Calculated properties

WC predicts that AgInSn (I4mm) has a theoretical band gap of 0.00 eV.
GGA-PBEsol predicts that MoTi2 (Fmmm) has an average DOS within approximately ±0.2 eV of the Fermi level of 1.350 states/eV per atom, a Fermi velocity averaged over the Fermi surface of 2.782 10⁵ m/s, an isotropically averaged Drude plasma energy of 4.886 eV and an orientation-averaged ρλ product of 7.374 10⁻¹⁶ Ω m².
SevenNet-0 (machine-learned potential) predicts that AgAl4Ni2Ru (P4/mmm) has a formation enthalpy of -0.54 eV atom⁻¹.
MACE-MPA-0+D3(BJ) (machine-learned potential) predicts that FHO (P212121) (at 4 gigapascals) (remark: doubtful: it relaxed to a cell whose proportions differ from the given one's by over 8%; without LO-TO splitting) has a maximum zone-center phonon frequency (no LO-TO splitting) of 2896 cm^-1.
PET-MAD-S 1.6 (machine-learned potential) gives GeLa4Ru4Si3 (I4mm) (at 1 gigapascals) a cell volume per atom of 21.3 Å³ per atom.
When unstrained TiO2 (brookite, Pbca) is measured, the band gap is 3.0 eV. vdW-DF3-opt1 gives brookite TiO2 (Pbca) (+1.6% uniaxial strain along [001]) a theoretical smallest valence-to-conduction band gap at the same k-point of 2.365 eV.
PET-MAD-S 1.6+D3(BJ) (machine-learned potential) gives Cl4SSe3Y4 (Fmm2) (applied [100]–[001] shear of +0.75%) a lowest zone-centre optic mode frequency (negative when imaginary) of 61.77 cm^-1.
GGA-PBEsol predicts that Br6CdCs2Mg (Fm-3m) has a CBM effective mass of 0.21 mₑ.
r2SCAN meta-GGA gives Ba4ClI4Sb (Immm) a cell volume per atom of 46.4 Å³ per atom.
BLYP predicts that K2GeSeTe (P21/m) has a hole effective mass mh* harmonically averaged over directions of 0.507 mₑ.
MACE-MPA-0 (machine-learned potential) gives AlFeRh2 (P4/mmm) an elastic stiffness coefficient c44 of 113.8 GPa, a ν (Hill average) of 0.326, a longitudinal acoustic velocity (polycrystalline average) of 6.152 km s⁻¹, a shear sound speed (polycrystalline) of 3.126 km s⁻¹ and a Debye characteristic temperature from elastic data of 436.2 K.
GGA-PBEsol gives As4Au4Ge3Sn (P1) a bulk modulus K of 69 GPa.
PBEsol+D3(BJ) predicts that MgCdZn2Te2Se2 (C2) (remark: doubtful: it includes the strain energy of another functional's geometry) has a MgCdZn2Te4–MgCdZn2Se4 mixing energy (I-42m endmembers as reference) of 7.659 meV atom⁻¹.
SevenNet-l3i5 (machine-learned potential) predicts that Sc2PbSnO6 (R3) (remark: without LO-TO splitting) has a maximum zone-center phonon frequency (no LO-TO splitting) of 627 cm^-1.
r2SCAN meta-GGA gives MgZrN2 (R-3m) (-3% biaxial strain in the (0001) plane, other dimensions held) an E_strained − E_unstrained of 38.57 meV atom⁻¹ and a mean biaxial stress (tension positive) of -18.82 GPa.
GGA-PBEsol predicts that TaTiC (Pmmn) (remark: without LO-TO splitting) has a maximum zone-center phonon frequency (no LO-TO splitting) of 673 cm^-1.